{"formula": "clean TiN(100) surface", "case": "C atom (in C2H6N; bonded to 3 H and N; one of 2 alike) of the adsorbed product of the step SiMe2(NMe2)2 → SiMe2(NMe2)* + NMe2*, adsorbed at a surface density of 0.86 × 10¹⁴ per cm²", "xc": "r2SCAN ΔSCF on r2SCAN+rVV10 geometries", "remark": "its lab check passed, but had no case like this; the product may have lower forms; the hole is probably overscreened in this small cell", "C 1s core-level binding energy relative to EF (calibrated against one experimental peak) [eV]": 286.15}
{"formula": "amorphous InGaZnO4 with a low mass density of 5.24 g cm⁻³", "case": "Ga atom (neighbours O at 1.89, 1.92 and 2.02 Å; H at 1.53 Å; nearest metal In at 3.04 Å; 1.53 Å from the defect) at interstitial H (charge -1; as H on metal; nearest metals Ga at 1.5 Å, Ga at 2.8 Å, Zn at 3.0 Å, Ga at 3.1 Å and Zn at 3.7 Å)", "xc": "LAK on r2SCAN geometries", "remark": "such values missed their lab check; a learned potential made the glass; usually not the lowest form at this charge; the sign means little, as η is near 1", "quadrupole interaction constant C_Q of the ⁷¹Ga nucleus [MHz]": -46.4, "η (EFG)": 0.92}
{"formula": "a-HfO2 with an OH site density of 6.7 sites/nm²", "case": "reaction SiMe3(NMe2) → SiMe3* + NMe2* (with further changes of bonds; SiMe3(NMe2) = (dimethylamino)trimethylsilane), supercell area 1.19 nm², p_gas = 10 Pa", "xc": "transition-state theory on ωB97M-V//r2SCAN+rVV10", "remark": "r2SCAN+rVV10 missed its lab check on sticking probabilities; one patch of a glass that a learned potential made; with estimated vibrations", "log k (base 10, k in s⁻¹) for the surface reaction from the adsorbed state at 250 °C": -2.5}
{"formula": "monoclinic Hf0.5Zr0.5O2, space group P21/c, doped with calcium (3.12% of cation sites) and containing 1.56% compensating oxygen vacancies", "case": "Zr16Hf15CaO63 SQS supercell, one configuration, matched to the polar phase's (111) plane at 0% biaxial strain, own lowest-energy orientation", "xc": "r2SCAN", "remark": "not checked against measurements; the monoclinic phase is strongly distorted", "relative energy with respect to the ferroelectric Pca2_1 film [meV per formula unit]": 30.5}
{"formula": "one manganese atom on an unsupported 1T-PtSe2 monolayer with two selenium vacancies, one on each side, at the closest possible distance", "xc": "r2SCAN+rVV10", "remark": "this method missed its lab check; a lower state that displaces an atom of the sheet isn't counted", "adsorption energy at the most stable site, relative to the isolated atom (positive = bound) [eV]": 4.34, "energy at the most stable site relative to bulk Mn [eV]": -0.89, "ΔE_min (ref. adatom on pristine sheet) [eV]": -2.28}
{"formula": "β-Si3N4(0001) with 6.0 F and 6.0 NH per nm²", "case": "recoil ejection of NH from the surface, NH with 2 N-Si bonds to the surface given a translational kick straight out along the normal, its N starting 1.32 Å under the highest atom, in a 1.50 nm² cell at 0 K", "xc": "r2SCAN+rVV10 on r2SCAN geometries", "remark": "not checked against measurements", "energy cost of removing a neutral NH group with both fragment and surface held rigid [eV]": 7.74}
{"formula": "(2×1)-reconstructed Si0.5Ge0.5(100) with each dimer atom capped by one Cl", "case": "Si2H6 adsorbed, A = 1.22 nm² per cell", "xc": "ωB97M-V//r2SCAN+rVV10", "remark": "not checked against measurements; a lower, reacted state exists; one random arrangement of the alloy", "molecular adsorption energy (negative if bound) [eV]": -0.28}
{"formula": "EtSH adsorbed on bare β-Ga2O3(010)", "case": "molecular adsorbate, areal density 0.73 nm⁻²", "xc": "rev-vdW-DF2//r2SCAN+rVV10", "remark": "not checked against measurements; the surface is metastable, as it has a lower form; at best metastable, as a reacted form is lower in r2SCAN+rVV10", "adsorption energy (negative if bound) [eV]": -1.49}
{"formula": "a-In–Ga–Zn–O with cation ratio In:Ga:Zn = 1:3:2", "case": "O atom (bonded to 1 In and 2 Ga at 1.82 to 2.15 Å), undefected host, quenched structure no. 7", "xc": "r2SCAN with semicore states", "remark": "such values missed their lab check; a learned potential made the glass", "C_Q (e²qQ/h) of ¹⁷O [MHz]": 5.66}
{"formula": "α-cristobalite SiO2(101) with 4.9 single silanols per nm²", "case": "band of the Hf-Cl stretch of Cl bonded to Hf (2 modes per cell) at the reacting site after the step O-HfCl3* + H2S → O-HfCl2(SH)* + HCl (earlier: HfCl4 binds at O-H and loses Cl as HCl), 1.6 nm² cell", "xc": "rev-vdW-DF2", "remark": "such values missed their lab check in r2SCAN+rVV10; the product may have lower forms; less sure, as it couples to atoms that were held", "intensity-weighted band center in the harmonic approximation [cm^-1]": 351}
{"formula": "tetragonal (P42/nmc) HfO2 with Si on 12.5% of the cation sites, with the dopants filling adjacent cation planes in turn, normal to the polar phase's c axis", "case": "stress-free, Hf28Si4O64 cell", "xc": "PBEsol", "remark": "the same calculation in r2SCAN+rVV10 missed its lab check; the tetragonal cell is distorted, and is tetragonal only on average", "⟨ε^S⟩, static relative permittivity": 29.2, "smallest principal value of εr^S (static)": 18.5, "middle principal static relative permittivity at fixed strain": 33.6, "ε_max^S (static, largest principal value)": 35.5}
{"formula": "hydrogen interstitial (H_i) in a-In-Ga-Zn-O with In:Ga:Zn = 2:3:1", "case": "charge state q = +1, hydroxyl with r(O–Ga) = 1.93, 2.17 Å and r(H···O) = 2.51 Å to the next O", "xc": "r2SCAN", "remark": "a learned potential made the glass; this method's wavenumbers just missed their lab check", "harmonic O–H bond-stretching wavenumber [cm^-1]": 3680, "r(O–H) [Å]": 0.971, "net Bader charge of H [e]": 0.61}
{"formula": "adsorption system of H2O2 on hydroxylated Y2O3(111) (bixbyite), 3.1 bridging OH nm^-2", "case": "coverage 0.52 per nm², reacted: split into O2H (on Y) and H (on O), 1 O-H bond opened", "xc": "ωB97M-V//r2SCAN+rVV10", "remark": "not checked against measurements; other products may be lower", "reactive adsorption energy E_ads vs. gas-phase adsorbate (more negative = stronger binding) [eV]": -2.24}
{"formula": "diamond cubic Si", "sg": "Fd-3m", "case": "vacancy of Si next to interstitial Li, charge +1, spin 1, about Cs symmetry, nucleus: Si with 4 Si at 2.36 to 2.38 Å, 6.86 Å from the atom with the most spin", "xc": "PBEsol on HSE06 geometries", "site spin magnetisation (Voronoi-cell integration) [electrons]": 0.030}
{"formula": "a-In–Ga–Zn–O with cation ratio In:Ga:Zn = 1:4:1", "case": "O atom (bonded to 2 In and 1 Ga; 3.18 Å from the defect) at interstitial H (charge -1; as H on metal; nearest metals Ga at 1.6 Å, Ga at 2.9 Å, Ga at 3.1 Å, In at 3.2 Å and In at 3.2 Å)", "xc": "LAK on r2SCAN geometries", "remark": "such values missed their lab check; a learned potential made the glass; usually not the lowest form at this charge; includes a lasting rearrangement of the glass", "C_Q (e²qQ/h) of ¹⁷O [MHz]": 4.03}
{"formula": "gas-phase reaction IrCp(CO)2 → IrCp(CO) + CO", "xc": "rev-vdW-DF2//PBE0-D3(BJ)", "remark": "not checked against measurements; a ground state's spin is unsure", "ΔH_298K of reaction [kJ mol⁻¹]": 301.7}